Q: What does r2SCAN+rVV10 give for tetragonal (P42/nmc) Hf0.5Zr0.5O2 with Mn on 3.12% of the cation sites and compensating vacancies on 1.56% of the O sites (stress-free, one quasi-random Zr16Hf15MnO63 cell)?
A: The mean atomic charge of Mn from Bader analysis is 1.52 e, the mean atomic charge of Hf from Bader analysis is 2.73 e, the mean atomic charge of Zr from Bader analysis is 2.70 e and the mean atomic charge of O from Bader analysis is -1.36 e.

Q: What does r2SCAN+rVV10 give for P21/c HfO2 with 9.38% of the cations replaced by Mn, charge-balanced by O vacancies at 4.69% site concentration (fully relaxed, single Hf29Mn3O61 SQS)?
A: The mean atomic charge of Mn from Bader analysis is 1.52 e, the mean atomic charge of Hf from Bader analysis is 2.71 e and the mean atomic charge of O from Bader analysis is -1.36 e.